{"formula": "GeSb2Se4", "sg": "I-4m2", "xc": "WC", "volume [Å³ per atom]": 26.0}
{"formula": "BaF3Na", "sg": "Pm-3m", "xc": "PET-MAD-S 1.6 (machine-learned potential)", "energy of formation [eV per atom]": -3.64}
{"formula": "B2O7Sc2Sr", "sg": "R32", "case": "fixed BaSc2B2O7 cell", "xc": "r2SCAN+rVV10", "remark": "doubtful", "hole mass (harmonic mean over directions) [m_e]": 5.552}
{"formula": "CdIn", "sg": "P-6m2", "xc": "r²SCAN", "remark": "without LO-TO splitting", "top optical phonon [cm⁻¹]": 104}
{"formula": "CNTiV", "sg": "R3m", "case": "ε = +2.4% along [0001], all other strain components zero", "xc": "GGA-PBEsol", "calculated band gap [eV]": 0.00}
{"formula": "AlB2-type tungsten diboride", "sg": "P6/mmm", "xc": "revPBE", "energy of formation [eV per atom]": -0.07}
{"formula": "GeSnTe2", "sg": "Cm", "xc": "LDA", "lattice constant a [Å]": 7.408, "lattice constant b [Å]": 4.275, "lattice constant c [Å]": 7.479, "density [g/cm³]": 6.644, "mean distance to the nearest neighbour [Å]": 2.906, "β of the conventional cell [°]": 109.6}
{"formula": "CuNi", "sg": "P6_3/mmc", "xc": "GGA-PBEsol", "mean Fermi velocity [10⁵ m/s]": 3.393}